1. Ir(CO)₂ on Ir(100): optB88-vdW//rev-vdW-DF2 (remark: the same calculation in rev-vdW-DF2 missed its lab check) formation energy (against Ir(s), CH4(g), H2O(g) and H2(g)) 1.89 eV
2. sinoite (disilicon dinitride oxide), Co dopant on a Si site, charge -1, spin 2, about C1 symmetry, nucleus: N with 2 Si at 1.68 Å and 1 Co at 1.88 Å, 1.88 Å from the atom with the most spin: r²SCAN on HSE06 geometries (remark: in a test radical the isotropic part was over 25% off the all-electron value) isotropic ¹⁴N hyperfine coupling a 8.70 MHz, axial ¹⁴N hyperfine coupling b (A∥ = a + 2b) -1.63 MHz